Calculated properties

## lithium niobite in #194, Br incorporated on the O sublattice (Br(O)), site fraction 1/16
r2SCAN+rVV10 results
energy of substitution: 6.5 eV

## Ag7In2Ga2Sn intermetallic in #65, Pt incorporated on the Ag sublattice (Pt(Ag)) (next to 8 Ag and 4 Sn), site fraction 1/14
r2SCAN results
energy of substitution: -0.4 eV

## L12-ordered Au3Cu, Ag incorporated on the Au sublattice (Ag(Au)), site fraction 1/24
r2SCAN results
energy of substitution: 0.0 eV

## Ti5Sn3 intermetallic in #193, Fe incorporated on the Sn sublattice (Fe(Sn)), site fraction 1/12
PBEsol results
energy of substitution: 1.2 eV